At the r2SCAN with semicore states level, an O atom (bonded to 4 In at 2.15 to 2.22 Å) in amorphous In-Zn-O with In:Zn = 5:1 (pristine structure from quench run 5) (remark: such values missed their lab check; a learned potential made the glass) shows an oxygen-17 quadrupolar coupling C_Q of -2.73 MHz.

At the r²SCAN level, an O atom (bonded to 2 In, 1 Ga and 1 Zn; 3.46 Å from the defect) at an O vacancy with one H 4.2 Å away (charge -1; as H on metal; the missing O was bonded to 2 In, 1 Ga and 1 Zn; the metals nearest to the vacant site are In at 1.6 Å, In at 2.0 Å, Zn at 2.2 Å, Ga at 3.3 Å and Ga at 3.4 Å) in amorphous form of InGaZnO4 (remark: such values missed their lab check; a learned potential made the glass; metals trap two of the electrons, and in HSE06 such forms are almost never as stable as charge +1) shows an oxygen-17 quadrupolar coupling C_Q of -2.28 MHz and a quadrupolar asymmetry parameter ηQ of 0.58.

According to LAK on r2SCAN geometries, an O atom (bonded to 1 In and 2 Ga; 3.60 Å from the defect) at an O vacancy holding one H (charge -1; as H on metal; the missing O was bonded to 1 In and 2 Ga; nearest metals Ga at 1.5 Å, In at 1.6 Å, Ga at 2.3 Å, Ga at 3.3 Å and In at 3.4 Å) in amorphous In-Ga-O with In:Ga = 1:2 (remark: such values missed their lab check; a learned potential made the glass; metals trap two of the electrons, and in HSE06 such forms are almost never as stable as charge +1) has an oxygen-17 quadrupolar coupling C_Q of 5.12 MHz.

At the LAK on r2SCAN geometries level, an O atom (bonded to 1 Ga and 2 Zn at 1.81 to 1.97 Å) in amorphous Ga-Zn oxide (Ga:Zn = 1:1) (defect-free, quenched sample 3) (remark: such values missed their lab check; a learned potential made the glass; the sign means little, as η is near 1) shows an oxygen-17 quadrupolar coupling C_Q of -5.01 MHz.